Simulation summary

With DFT (r2SCAN), we obtain for a Zn atom (bonded to 4 O; 3.58 Å from the defect) at an O vacancy (charge 0; the missing O was bonded to 1 In and 3 Zn; nearest metals Zn at 1.5 Å, Zn at 1.7 Å, In at 1.9 Å, Zn at 2.5 Å and Zn at 3.6 Å) in a-InGaZnO (In:Ga:Zn = 1:1:4) (remark: such values missed their lab check; a learned potential made the glass) a quadrupole coupling C_Q of ⁶⁷Zn of -19.5 MHz and a field-gradient asymmetry η of 0.64.
With DFT (r2SCAN), we obtain for a Zn atom (bonded to 4 O; to 5 O without the defect; 2.02 Å from the defect) at an O vacancy (charge 0; the missing O was bonded to 1 In, 1 Ga and 1 Zn; nearest metals Ga at 1.4 Å, In at 1.8 Å, Zn at 2.0 Å, In at 3.6 Å and In at 3.8 Å) in a-InGaZnO (In:Ga:Zn = 2:1:1) (remark: such values missed their lab check; a learned potential made the glass; the sign means little, as η is near 1) a quadrupole coupling C_Q of ⁶⁷Zn of -16.7 MHz and a field-gradient asymmetry η of 0.91.